Calculated properties

CaInP [#156] by PET-OMAD-S (machine-learned potential) => lowest zone-center optical phonon frequency (negative if imaginary) 133.4 1/cm
Au2In [#140] by HSE => near-Fermi-level density of states (DOS, window half-width ≈ 0.2 eV) 0.242 states/eV per atom